Simulation summary

Cu(111) (clean surface), inhibitor layer of butanethiol (bound by BuSH → C4H9S* + ½ H2), supercell area of 1.48 nm² by RPBE//r2SCAN+rVV10 (remark: r2SCAN+rVV10 missed its lab check on layers' densities and losses) -> reaction energy per added molecule (from 0 to 0.7 per nm²) -0.04 eV, reaction energy per added molecule (from 0.7 to 1.3 per nm²) -0.10 eV, reaction energy per added molecule (from 1.3 to 2 per nm²) 0.24 eV, reaction energy per added molecule (from 2 to 2.7 per nm²) -0.04 eV, reaction energy per added molecule (from 2.7 to 3.4 per nm²) -0.02 eV, reaction energy per added molecule (from 3.4 to 4 per nm²) 0.14 eV
adsorbate-free Mo(110) surface, ordered monolayer of the phosphonic acid C2H7O3P (R-PO(OH)2 → RPO3H* + ½ H2, R = ethyl) by r2SCAN+rVV10 on rev-vdW-DF2 geometries (remark: not checked against measurements; a small difference, which magnifies errors) -> reaction energy per added molecule (on going from 3.58 to 4.09 per nm², negative if favourable) -3.6 eV, reaction energy per added molecule (on going from 4.09 to 4.77 per nm², negative if favourable) -3.9 eV
bare TiN(100), inhibitor layer of ethanethiol (bound by EtSH → C2H5S* + ½ H2), 1.78 nm² cell by RPBE//r2SCAN+rVV10 (remark: r2SCAN+rVV10 missed its lab check on layers' densities and losses) -> reaction energy per added molecule (from 0 to 0.6 per nm²) -0.45 eV, reaction energy per added molecule (from 0.6 to 1.1 per nm²) -0.49 eV, reaction energy per added molecule (from 1.1 to 1.7 per nm²) -0.35 eV, reaction energy per added molecule (from 1.7 to 2.2 per nm²) -0.41 eV, reaction energy per added molecule (from 2.2 to 3.4 per nm²) -0.24 eV, reaction energy per added molecule (from 4.5 to 5 per nm²) 0.43 eV
a-Al2O3 with a surface OH coverage of 7.2 per nm², inhibitor layer of acetic acid (bound by AcOH + OH* → C2H3O2* + H2O), supercell area of 1.11 nm² by HSE06-D3(BJ)//r2SCAN+rVV10 (remark: r2SCAN+rVV10 missed its lab check on layers' densities and losses; one patch of a glass that a learned potential made; the slab has a lower form) -> reaction energy per added molecule (from 0 to 0.9 per nm²) -0.77 eV, reaction energy per added molecule (from 0.9 to 1.8 per nm²) -0.71 eV, reaction energy per added molecule (from 1.8 to 2.7 per nm²) -0.78 eV, reaction energy per added molecule (from 2.7 to 3.6 per nm²) -0.30 eV, reaction energy per added molecule (from 3.6 to 4.5 per nm²) 0.43 eV
adsorbate-free monoclinic ZrO2(-111) surface, ordered monolayer of the thiol C12H10S (R-SH → RS* + H*, R = biphenyl-4-yl, H* on a surface anion) by optB88-vdW on rev-vdW-DF2 geometries (remark: not checked against measurements; a small difference, which magnifies errors; at one density or more, protons moved, so the layer isn't quite the equation's product) -> reaction energy per added molecule (on going from 2.25 to 4.51 per nm², negative if favourable) -1.4 eV
Ru(0001) (clean surface), inhibitor layer of butanethiol (bound by BuSH → C4H9S* + ½ H2), supercell area of 1.57 nm² by r2SCAN+rVV10 (remark: this method missed its lab check on layers' densities and losses) -> reaction energy per added molecule (from 0 to 0.6 per nm²) -2.93 eV, reaction energy per added molecule (from 0.6 to 1.3 per nm²) -2.84 eV, reaction energy per added molecule (from 1.3 to 1.9 per nm²) -2.78 eV, reaction energy per added molecule (from 1.9 to 2.5 per nm²) -2.72 eV, reaction energy per added molecule (from 2.5 to 3.8 per nm²) -2.36 eV, reaction energy per added molecule (from 3.8 to 4.4 per nm²) -2.24 eV
aminated monoclinic HfO2(001) surface with 3.8 NH2 and 3.8 OH groups per nm² (all in bridging sites), inhibitor layer of butanethiol (bound by BuSH + NH2* → C4H9S* + NH3), supercell area of 1.06 nm² by r2SCAN+rVV10 (remark: this method missed its lab check on layers' densities and losses; the slab has a lower form) -> reaction energy per added molecule (from 0 to 0.9 per nm²) -0.26 eV, reaction energy per added molecule (from 0.9 to 1.9 per nm²) -0.36 eV, reaction energy per added molecule (from 1.9 to 2.8 per nm²) -0.43 eV, reaction energy per added molecule (from 2.8 to 3.8 per nm²) -0.48 eV
W(110) (clean surface), inhibitor layer of methanethiol (bound by MeSH → CH3S* + ½ H2), supercell area of 1.48 nm² by RPBE//r2SCAN+rVV10 (remark: r2SCAN+rVV10 missed its lab check on layers' densities and losses; its electronic state is in doubt) -> reaction energy per added molecule (from 4.7 to 6.1 per nm²) -0.81 eV, reaction energy per added molecule (from 6.1 to 6.7 per nm²) 0.05 eV, reaction energy per added molecule (from 6.7 to 7.4 per nm²) 0.17 eV, reaction energy per added molecule (from 7.4 to 8.1 per nm²) 0.94 eV, reaction energy per added molecule (from 8.1 to 8.8 per nm²) 1.55 eV
a-SiO2 with a surface OH coverage of 4.1 per nm², inhibitor layer of methanesulfonic acid (bound by MeSO3H + OH* → CH3SO3* + H2O), supercell area of 1.45 nm² by r2SCAN+rVV10 (remark: this method missed its lab check on layers' densities and losses; one patch of a glass that a learned potential made; the slab has a lower form) -> reaction energy per added molecule (from 0 to 0.7 per nm²) -0.46 eV, reaction energy per added molecule (from 0.7 to 1.4 per nm²) -0.21 eV, reaction energy per added molecule (from 1.4 to 2.1 per nm²) -0.15 eV, reaction energy per added molecule (from 2.1 to 2.8 per nm²) -0.02 eV, reaction energy per added molecule (from 2.8 to 3.4 per nm²) -0.11 eV, reaction energy per added molecule (from 3.4 to 4.1 per nm²) 0.73 eV
amorphous Si3N4, surface groups: 4.3 NH2/nm² + 4.3 NH/nm², inhibitor layer of imidazole (bound by imidazole → C3H3N2* + H*, opening a bond of the surface), supercell area of 1.16 nm² by rev-vdW-DF2//r2SCAN+rVV10 (remark: r2SCAN+rVV10 missed its lab check on layers' densities and losses; one more molecule would fit; one patch of a glass that a learned potential made; sensitive to the site; the slab has a lower form; this layer may not form) -> reaction energy per added molecule (from 0.9 to 1.7 per nm²) -1.16 eV, reaction energy per added molecule (from 1.7 to 2.6 per nm²) -0.09 eV
adsorbate-free Co(0001) surface, ordered monolayer of the carboxylic acid C7H6O2 (R-COOH → RCOO* + ½ H2, R = phenyl) by BEEF-vdW on rev-vdW-DF2 geometries (remark: not checked against measurements; a small difference, which magnifies errors) -> reaction energy per added molecule (on going from 3.17 to 3.81 per nm², negative if favourable) -1.4 eV, reaction energy per added molecule (on going from 3.81 to 4.76 per nm², negative if favourable) -1.1 eV
a-Ta2O5 with a surface OH coverage of 4.7 per nm², inhibitor layer of ethanol (bound by EtOH + OH* → C2H5O* + H2O), supercell area of 1.27 nm² by rev-vdW-DF2//r2SCAN+rVV10 (remark: r2SCAN+rVV10 missed its lab check on layers' densities and losses; one patch of a glass that a learned potential made; the slab has a lower form) -> reaction energy per added molecule (from 0 to 0.8 per nm²) -0.31 eV, reaction energy per added molecule (from 0.8 to 1.6 per nm²) -0.33 eV, reaction energy per added molecule (from 1.6 to 2.4 per nm²) -0.33 eV, reaction energy per added molecule (from 2.4 to 3.1 per nm²) -0.28 eV, reaction energy per added molecule (from 3.1 to 3.9 per nm²) -0.28 eV, reaction energy per added molecule (from 3.9 to 4.7 per nm²) 0.17 eV
bare (111) surface of Cu2O, ordered monolayer of the thiol C11H25NS (R-SH → RS* + H*, R = 11-aminoundecyl, H* on a surface anion) by optB88-vdW on rev-vdW-DF2 geometries (remark: not checked against measurements; a non-stoichiometric surface may be more stable; a small difference, which magnifies errors; at one density or more, the molecules pull a cation off the surface, and may etch it; at one density or more, includes a rearrangement of the surface) -> reaction energy per added molecule (on going from 3.23 to 4.84 per nm², negative if favourable) -3.2 eV
NH2/H-terminated Si(100)-(2×1) (one of each per dimer, all NH2 on the same side of the dimer row), inhibitor layer of butanethiol (bound by BuSH + NH2* → C4H9S* + NH3), supercell area of 1.18 nm² by HSE06-D3(BJ)//r2SCAN+rVV10 (remark: r2SCAN+rVV10 missed its lab check on layers' densities and losses; this layer may not form) -> reaction energy per added molecule (from 0 to 0.8 per nm²) -0.77 eV, reaction energy per added molecule (from 0.8 to 1.7 per nm²) -0.85 eV, reaction energy per added molecule (from 1.7 to 2.5 per nm²) -0.64 eV, reaction energy per added molecule (from 2.5 to 3.4 per nm²) -0.59 eV
clean (101) facet of anatase-phase TiO2, ordered monolayer of the carboxylic acid C7H6O2 (R-COOH → RCOO* + H*, R = phenyl, H* on a surface anion) by rev-vdW-DF2 (remark: not checked against measurements; a small difference, which magnifies errors; at one density or more, protons moved, so the layer isn't quite the equation's product) -> reaction energy per added molecule (on going from 3.45 to 5.17 per nm², negative if favourable) -0.9 eV